Calculated properties

vtms adsorbed on Cu(111), vtms: vinyltrimethylsilane, SiC5H12 by rev-vdW-DF2 (remark: this method missed its lab check) => adsorption energy, with more negative values meaning stronger binding -0.59 eV, formation energy referenced to gas-phase CH4, SiH4 and H2 2.55 eV
Pt(MeCp)Me3 adsorbed on 4H-SiC(0001), with one OH on each top Si atom, coverage 1.02 per nm², intact by rev-vdW-DF2//r²SCAN+rVV10 (remark: not checked against measurements; an idealized termination) => Ead (negative values indicate attraction to the surface) -0.53 eV
SiH3Cl adsorbate on a bare α-Al2O3(0001) slab, undissociated, 0.73 molecules/nm² by RPBE-D3//r²SCAN+rVV10 (remark: not checked against measurements; partly dissociated, with a bond stretched by over 18%; at best metastable, as a reacted form is lower in r2SCAN+rVV10; a bond of the surface opens) => Ead (negative values indicate attraction to the surface) -1.46 eV
thiophene adsorbed on fluorinated monoclinic HfO2(-111), with 18.3 F per nm², coverage 0.76 per nm², intact by rev-vdW-DF2//r²SCAN+rVV10 (remark: not checked against measurements; the surface is metastable, as it has a lower form; a bond of the surface opens) => Ead (negative values indicate attraction to the surface) -0.47 eV
RuCp2 adsorbed on α-cristobalite SiO2(101) with 4.9 Si-CH3 per nm², coverage 0.61 per nm², intact by RPA@PBEsol//r²SCAN+rVV10 (remark: not checked against measurements) => Ead (negative values indicate attraction to the surface) -0.39 eV
acetylacetone (enol) adsorbed on Si(100)-(2×1), with one OH and one H on each dimer, and every OH on the same side of the row, undissociated, 0.85 molecules/nm² by RPA@PBEsol//r²SCAN+rVV10 (remark: not checked against measurements; at best metastable, as a reacted form is lower in r2SCAN+rVV10) => Ead (negative values indicate attraction to the surface) -0.57 eV
Cu(acac)2 adsorbed on Al-terminated θ-CuAl2(001) precovered with 10.9 O per nm², 1.83 nm² cell, acac: acetylacetonate by RPBE//rev-vdW-DF2 (remark: the same calculation in rev-vdW-DF2 missed its lab check on clean surfaces; the surface itself rearranges; the layer rearranges into a lower form than its reference; an adsorbed state may be short-lived; it may split as it lands) => adsorption energy, with more negative values meaning stronger binding -1.74 eV
SiMe3(NHSiMe3) adsorbed on TiN(111), with a full layer of O in the places of the next N, undissociated, 0.68 molecules/nm² by r²SCAN+rVV10 (remark: not checked against measurements; an idealized termination; a bond of the surface opens) => Ead (negative values indicate attraction to the surface) -1.13 eV